- zincite (ZnO), interstitial N, charge 0, spin 1/2, about Cs symmetry, nucleus: Zn with 4 O at 1.93 to 1.97 Å, 2.69 Å from the atom with the most spin, mean of 2 alike: PBEsol on HSE06 geometries quadrupole coupling eQVzz/h of ⁶⁷Zn 26.6 MHz, net spin on the atom (in its Voronoi cell) 0.019 electrons
- adsorbed S atom on Al₃Ti(110) with Al termination, 1.4 S atoms per nm², energetically preferred site: rev-vdW-DF2 vibrational frequency of S in the fixed host (lowest of three modes) 146 cm⁻¹, vibrational frequency of S in the fixed host (middle of three modes) 262 cm⁻¹, vibrational frequency of S in the fixed host (highest of three modes) 309 cm⁻¹
- (101)-oriented alpha-cristobalite SiO₂ with a silanol number of 4.9 OH/nm2 (all single silanols), reaction O-Si(OEt)3* + NH2 → O-Si(OEt)2(OCHMe)* + NH3 (hydrogen abstraction by a radical; following O-H* + Si(OEt)4 → O-Si(OEt)3* + EtOH; the grafted Si is bonded to one O of the surface), in-plane supercell area of 1.63 nm²: HSE06-D3(BJ)//r²SCAN+rVV10 with a CCSD(T) cluster correction (remark: not checked against measurements; no other adsorption site was searched) adsorption energy before reaction (negative if bound) -0.14 eV
- gaseous SnMe3(NiPr2)⁻, doublet, anion of: (diisopropylamido)trimethyltin: ωB97X-D3(BJ) (remark: the ion is at best metastable) highest Hirshfeld spin population on one methyl ligand 0.23, Hirshfeld spin population on the diisopropylamido ligand 0.29